Q: What does r²SCAN+rVV10 give for NdBi3O4Br4 (Amm2, #38)?
A: The me* is 0.32 m₀.

Task: estimate the r²SCAN+rVV10 result for Rb4La3SbS8 (R-3m, #166).
Answer: per-atom electron population of the occupied Rb(4p) states 6.0, Rb 4p-band center vs. VBM (occupied states) -10.44 eV, per-atom electron population of the occupied La(5d) states 1.7, per-atom electron population of the occupied La(4f) states 0.2, La 4f-band center vs. VBM (occupied states) -1.15 eV and per-atom electron population of the occupied Sb(5s) states 1.9

Q: What does r2SCAN give for CrPt2Sn4 (R-3m, #166)?
A: The size of the spin moment per chromium atom with spin-orbit interaction included is 3.56 μB and the net spin magnetisation including spin-orbit coupling is 3.66 μB per formula unit.

Q: What does r2SCAN give for Pt3GaB (R32, #155)?
A: The per-atom electron population of the occupied B(2p) states is 2.4 and the centre of gravity of the occupied B 2p states with respect to the Fermi energy is -5.63 eV.

Task: estimate the r2SCAN result for Sc3Rh2Si4 (Pnma).
Answer: per-atom electron population of the occupied Sc(3d) states 1.9, centre of gravity of the occupied Sc 3d states with respect to the Fermi energy -2.11 eV, per-atom electron population of the occupied Rh(4d) states 8.4, centre of gravity of the occupied Rh 4d states with respect to the Fermi energy -3.32 eV, per-atom electron population of the occupied Si(3p) states 3.0 and centre of gravity of the occupied Si 3p states with respect to the Fermi energy -3.58 eV

Task: estimate the r²SCAN shifted to the HSE06 gap result for Nd2O2(O2) (C2/m, #12).
Answer: RI (long-wavelength limit) 1.96, ε_inf 3.83, n(589 nm) 1.99, long-wavelength birefringence 0.101, birefringence at 589 nm 0.109 and Abbe value 43

Q: What does r2SCAN give for double perovskite Ba2SmSbO6?
A: The per-atom electron population of the occupied Sb(5p) states is 1.1, the Sb 5p-band center vs. VBM (occupied states) is -3.90 eV, the per-atom electron population of the occupied O(2p) states is 5.1 and the O 2p-band center vs. VBM (occupied states) is -1.60 eV.

Q: What does r2SCAN give for ScHf2ZnN (P4/mmm)?
A: The scandium 3d density of states at the Fermi energy per eV per scandium atom is 0.50, the hafnium 5d density of states at the Fermi energy per eV per hafnium atom is 0.70, the zinc 3d density of states at the Fermi energy per eV per zinc atom is 0.019 and the nitrogen 2p density of states at the Fermi energy per eV per nitrogen atom is 0.043.

Task: estimate the r2SCAN result for BiVO4 (Cmcm, #63).
Answer: electron m* (∥ a) 0.65 m₀, electron m* (∥ b) 1.2 m₀ and electron m* (∥ c) 3.3 m₀

Q: What does HSE06 give for Ba3CdTi2O8 (P-3m1, #164)?
A: The computed Eg^dir is 5.59 eV and the computed fundamental gap including spin–orbit effects is 5.55 eV.

Q: What does r2SCAN give for TaMo2Cr (F-43m, #216)?
A: The magnetization is 0.038 T and the spin polarization P at the Fermi energy is 5 %.

Task: estimate the r2SCAN result for Mg2PtZn6 (C2/m, #12).
Answer: lightness (L*) 86, color coordinate a* 0.00, CIELAB b* 1 and CIELAB chroma C* 1

Task: estimate the r2SCAN result for RhGa4Al (I4/mcm).
Answer: mean Rh Bader volume 22.2 Å3, mean Ga Bader volume 17.1 Å3 and mean Al Bader volume 8.2 Å3

Task: estimate the r2SCAN result for ScAsO4 (Cmcm, #63).
Answer: C11 247 GPa, C12 72.8 GPa, C13 62.8 GPa, C22 101 GPa, C23 45.4 GPa and C33 140 GPa

Q: What does r²SCAN+rVV10 give for Sr9Sb3N2 (P-3m1, #164)?
A: The strontium 4d density of states at the Fermi energy per eV per strontium atom is 0.24, the antimony 5s density of states at the Fermi energy per eV per antimony atom is 0.008, the antimony 5p density of states at the Fermi energy per eV per antimony atom is 0.041 and the nitrogen 2p density of states at the Fermi energy per eV per nitrogen atom is 0.007.

Task: estimate the r2SCAN result for Sc4CSeS2 (P2/m).
Answer: wavelength of the dip in R(λ) 650 nm and R at the reflectance dip 21 %